CaAs2 (Pnma); DFT (PBEsol); energy of formation -0.76 eV/atom
Pt3Se4Te2 (Cm), sheet, 1 layer; r²SCAN+D3(BJ); energy of formation -0.30 eV/atom
Y4HfC4N (I4/m); PET-OMat-S (machine-learned potential); energy of formation -0.54 eV/atom
Ag₄MgNi₄ (I4/mmm, #139); WC (remark: doubtful: it includes the strain energy of another functional's geometry); energy of formation 0.12 eV/atom
Ta2AlC (R3m); MS-B86bl (remark: doubtful: it includes the strain energy of another functional's geometry); energy of formation -0.53 eV/atom
PtTe (P42/mmc); r²SCAN+SOC (remark: doubtful: it includes the strain energy of another functional's geometry); energy of formation -0.26 eV/atom
CaCuF₅ (C2/c, #15); HSE06 hybrid DFT (remark: not the ground state); energy of formation -2.60 eV/atom
HfNi₆Zr₃ (Cm, #8); DFT (PBEsol); energy of formation -0.42 eV/atom
Pb₅S₂SeTe₂ (C2/m, #12); GAM (remark: doubtful: it includes the strain energy of another functional's geometry); energy of formation -0.32 eV/atom
Sr3MgIn (Cmcm); DFT (PBEsol); energy of formation -0.23 eV/atom
CrMnTiV (P4mm, #99); SevenNet-0 (machine-learned potential); energy of formation -0.20 eV/atom
GeSeTe (Pmm2, #25); PBEsol+D3 (remark: doubtful: it includes the strain energy of another functional's geometry); energy of formation -0.05 eV/atom
BaAgP (P63/mmc); DFT-LDA (remark: doubtful: it includes the strain energy of another functional's geometry); energy of formation -0.78 eV/atom
CdSnTe₄Zn₂ (I4̄, #82); DFT (PBEsol); energy of formation -0.24 eV/atom
AgCaS₃Y (P2₁/m, #11); DFT (PBEsol); energy of formation -1.62 eV/atom
AlY₃ (Pm3̄m, #221); DFT (PBEsol); energy of formation -0.20 eV/atom